| crystal | system | theory | remark | kinetic barrier [eV] |
|---|---|---|---|---|
| a-HfO$_{2}$ slab with 6.7 surface OH per nm² | reaction C6H6O3P* + H* → C6H6 + HO3P* at a full inhibitor layer of phenylphosphonic acid (bound by PhPO3H2 + OH* → PC6H5O3* + H* + H2O; 3.3 per nm²), surface cell area 1.19 nm² | optB88-vdW//r2SCAN+rVV10 | r2SCAN+rVV10 missed its lab check on layers' densities and losses; one patch of a glass that a learned potential made | 2.25 |